DFT results

A (11-20)-cut slab of Ag5Al (approx. thickness: 9 Å, orientation: {110} (parent cubic basis)) was studied in PBEsol, where its workfunction equals 4.4 eV. Within optB88-vdW, a (001)-cut slab of ZrAuAl2 (approximately 13 Å thick, indexed in the ordered unit cell, with Ga on the outermost Al sites) is found to have a workfunction of 4.4 eV. the orthorhombic AgCu5 (010) surface (space group Amm2) (6.6 Å slab) was studied in HSE06, where its workfunction equals 4.2 eV. the cubic La6In2N (111) surface (space group Fm-3m) (17.5 Å slab) was studied in r²SCAN+SOC, where its workfunction equals 3.0 eV.